Task: estimate the HSE06 result for a P_O center in ferroelectric orthorhombic hafnium(IV) oxide (on the 4a site with 3 Hf + 1 O neighbours at a mean 2.21 Å, with the pure elements as reservoirs) (remark: an unsure finite-size correction; not checked against measurements).
Answer: defect formation energy at the valence band maximum (q = +7) -10.74 eV

Task: estimate the r2SCAN+rVV10 with HSE06 band edges result for a Pb_Mo center in 2H-moly disulfide in #194 (in the growth that favours it most, with chemical potentials relative to the elements of -1.34 eV for Pb and -2.97 eV for Mo) (remark: not checked against measurements).
Answer: defect formation energy at the valence band maximum (q = +1) 5.15 eV, defect formation energy at the valence band maximum (q = 0) 5.09 eV, defect formation energy at the valence band maximum (q = -1) 5.55 eV, defect formation energy at the valence band maximum (q = -2) 6.51 eV and defect formation energy with EF halfway between the VBM and CBM 4.81 eV

Task: estimate the r2SCAN+rVV10 with HSE06 band edges result for a Zr_In center in zinc-blende indium monophosphide (in the growth that favours it most, with chemical potentials relative to the elements of -2.97 eV for Zr and -0.51 eV for In) (remark: not checked against measurements).
Answer: defect formation energy at the valence band maximum (q = +1) 1.08 eV, defect formation energy at the valence band maximum (q = -1) 4.40 eV and defect formation energy with EF halfway between the VBM and CBM 1.79 eV

Task: estimate the r2SCAN with HSE06 band edges result for interstitial Pt in wurtzite AlN in P63mc (in the growth that favours it most, with chemical potentials relative to the elements of -0.25 eV for Pt) (remark: a lower state may be missing; an unsure finite-size correction; not checked against measurements).
Answer: defect formation energy at the valence band maximum (q = +4) 3.27 eV, defect formation energy at the valence band maximum (q = +3) 3.76 eV and defect formation energy at the valence band maximum (q = +2) 4.90 eV